First-principles data

- alpha-aluminium oxide, native oxygen interstitial adjacent to yttrium replacing aluminum, charge -1, spin 1/2, about C1 symmetry, nucleus: Al with 7 O at 1.85 to 2.13 Å, 2.0 Å from the atom with the most spin: DD-PBE0 on HSE06 geometries (remark: this charge is never the stable one; the isotropic part lacks core polarization) isotropic ²⁷Al hyperfine coupling a -30.8 MHz, axial ²⁷Al hyperfine coupling b (A∥ = a + 2b) -0.76 MHz
- wurtzite AlN (P63mc), Ga on Al's site next to a vacancy of Al, charge -1, spin 1, about C1 symmetry, nucleus: Al with 4 N at 1.86 to 1.89 Å, 1.89 Å from the atom with the most spin: PBEsol on HSE06 geometries (remark: the isotropic part lacks core polarization) isotropic ²⁷Al hyperfine coupling a -9.87 MHz, axial ²⁷Al hyperfine coupling b (A∥ = a + 2b) 0.56 MHz